ωB97M-V//ωB97X-D3(BJ) run on gaseous B(SiH3)3, name: tris(silyl)borane finished: B 2p share of the extra electron's orbital in the relaxed anion = 68 %, H 1s share of the extra electron's orbital in the relaxed anion = 20 %, share of the extra electron's orbital in the relaxed anion that lies outside the free atoms' occupied shells = 10 %, root-mean-square radius of the extra electron's orbital in the relaxed anion = 1.9 Å
DFT-r2SCAN run on a-InGaZnO (In:Ga:Zn = 1:3:2), O atom (neighbours Ga at 1.82 Å (which has 4 O), Ga at 1.83 Å (4 O), Zn at 2.06 Å (4 O); 3.9 Å from the defect) at an O vacancy (charge 0; the missing O was bonded to 1 In, 1 Ga and 1 Zn; nearest metals Zn at 1.7 Å, In at 2.0 Å, Ga at 2.6 Å, Zn at 3.2 Å and Ga at 3.6 Å) (remark: such values missed their lab check; a learned potential made the glass) finished: quadrupole coupling C_Q of ¹⁷O = 4.43 MHz, field-gradient asymmetry η = 0.71
DFT-r2SCAN run on coherent interface of Al(111) with Ti-terminated TiN(111), commensurate 1:1 interface supercell, rotated 0°, TiN strained -5.6%/-5.6% (remark: an idealized interface; the partner is strained, as a thick film wouldn't be) finished: shortest Al-N distance across the interface = 3.83 Å, shortest Al-Ti distance across the interface = 2.79 Å
scalar-relativistic MP2 run on pair of neutral Cd and Re atoms in vacuum, state: lowest found, energy reference: free atoms (remark: not checked against measurements; lacks spin-orbit coupling, which matters here; less sure, as one determinant describes the pair poorly) finished: interaction energy (2.4 Å apart) = 1.187 eV
ωB97M-V//ωB97X-D3(BJ) run on loss of H⁻ from SbH2I on gas-phase electron attachment to leave neutral SbHI (remark: not checked against measurements) finished: thermochemical threshold energy at 0 K = 1.88 eV
DFT-PBEsol run on ZrO2:Ti (Pca2₁, Ti on 6.25% of cation sites), epitaxial constraint: polar phase (001), biaxial strain +2%, orientation of lowest energy for this phase, 1 SQS, Zr30Ti2O64 (remark: not checked against measurements) finished: energy relative to the polar Pca21 film = -10.0 meV per formula unit
PBEsol ΔSCF on r2SCAN+rVV10 geometries run on H-terminated Si(111) (one H per top-layer Si atom), O atom (in C2H5O2; bonded to C, and to Si of the surface) of reacted acetic acid (turned into C2H5O2 (with H from the slab, on Si)), coverage 0.87 × 10¹⁴ cm⁻² (remark: not checked against measurements; other products may be lower) finished: core-level O 1s binding-energy shift (relative to O bonded to C in gaseous AcOH) = -1.80 eV
rev-vdW-DF2 run on CH adlayer on the Mo/N-terminated β-Mo2N(001) surface, surface cell area 1.08 nm² (remark: not checked against measurements) finished: mean formation energy per adsorbate (0.9 per nm², against CH4(g) and H2(g)) = 0.33 eV, mean formation energy per adsorbate (3.7 per nm², against CH4(g) and H2(g)) = 0.55 eV, mean formation energy per adsorbate (5.6 per nm², against CH4(g) and H2(g)) = 0.69 eV
scalar-relativistic ωB97M-V run on an isolated pair of neutral Cl and Pb atoms, lowest electronic state found, relative to the separate atoms (remark: not checked against measurements; lacks spin-orbit coupling, which matters here) finished: interaction energy (1.6 Å apart) = 12.27 eV, interaction energy (1.8 Å apart) = 2.778 eV, interaction energy (2 Å apart) = -1.520 eV, interaction energy (2.2 Å apart) = -3.271 eV
rev-vdW-DF2 run on CH3CH(a) → CH3C(a) + H(a) on IrAl(110)-Al/Ir (remark: not checked against measurements) finished: reaction energy (each species adsorbed separately) = -0.49 eV
ωB97M-V//ωB97X-D3(BJ) run on gas-phase dissociation MoCpCl2⁺ → MoCpCl + Cl⁺ (remark: not checked against measurements) finished: dissociation energy at 0 K = 9.54 eV
r2SCAN+rVV10 run on polar orthorhombic (Pca21) ZrO2 with Sc on 6.25% of the cation sites and compensating vacancies on 1.56% of the O sites, (111) film at 0% biaxial strain, one quasi-random Zr30Sc2O63 cell finished: density = 5.871 g/cm³, effective polar phonon frequency = 304 cm-1
r2SCAN+rVV10 run on amorphous TiO2 with 4.1 OH/nm², reaction BuSH → SBu* + H* (by S-H scission; BuSH = butanethiol), 1.46 nm² supercell (remark: one patch of a glass that a learned potential made) finished: Bader charge of the reacting Ti atom at the transition state = 2.30 e, Bader charge of the reacting O atom at the transition state = -1.19 e, Bader charge of the reacting S atom at the transition state = -0.45 e, Bader charge of the reacting H atom at the transition state = 0.49 e
r2SCAN+rVV10 run on t-HfO2 (112) slab in vacuum (P42/nmc, 4 cation layers), Miller indices referred to a 3.6 × 3.6 × 5.2 Å cell, clean surface (remark: this method missed its lab check; the film left that phase as it relaxed, and what it became depends on the search) finished: change from the bulk in the spacing between cation layers 1 and 2 (counted from the surface, mean of both faces) = -35.7 %, change from the bulk in the spacing between cation layers 2 and 3 (counted from the surface, mean of both faces) = 42.0 %
TASK on r2SCAN+rVV10 geometries run on 2H-phase MoTe2 (P63/mmc) with 3.12% Nb-for-Mo substitution (dopant concentration 4.1×10²⁰ cm⁻³), bulk layered material, ordered neutral dopants, lattice constants fixed at pristine r2SCAN+rVV10 values, SOC neglected (remark: the same calculation in HSE06 missed its lab check) finished: rise of the absorption edge (undoped host with as many holes in rigid bands) = 0.083 eV, optical effective mass (undoped host with as many holes in rigid bands) = 1.10 m_e, unscreened plasma energy (undoped host with as many holes in rigid bands) = 0.712 eV
ωB97M-V//r2SCAN+rVV10 run on β-Si3N4(0001) terminated with 6.0 NH2 and 6.0 NH groups per nm², reaction N-H* + Si(nPr)Cl3 → N-Si(nPr)Cl2* + HCl (first ligand exchange), 1.50 nm² surface cell (remark: r2SCAN+rVV10 missed its lab check on barriers; other bonds change too) finished: reverse barrier (from the adsorbed products) = 1.13 eV, overall barrier (largest rise from any state to a later one, desorption included) = 0.92 eV